Sn_Si close to the SiO₂–Si₃N₄ interface, 1.2 Å into the amorphous SiO2 from interface 2, at a site bonded to 1 N + 3 O by r2SCAN meta-GGA (remark: one site in one model; the same calculation in HSE06 missed its lab check) -> transition level above valence band of amorphous Si3N4 (0/-1) 1.85 eV, transition level above valence band of amorphous Si3N4 (-1/-2) 2.24 eV